DFT results

Within r2SCAN meta-GGA, rutile-phase GeO<sub>2</sub> (space group P42/mnm) with 4.17% of the Ge atoms replaced by Hf (1.5×10²¹ cm⁻³) (periodic array of neutral dopants, at the undoped r2SCAN lattice, site symmetry mmm) (remark: not checked against measurements) is found to have an average Hf nearest-neighbor distance of 2.017 angstrom, a minimum nearest-neighbour distance of Hf of 2.016 angstrom, a longest bond length around Hf of 2.020 angstrom, an off-centre displacement of hafnium of 0.00 angstrom and a mean NN distance d<sub>NN</sub> of the replaced atom (undoped host) of 1.888 angstrom.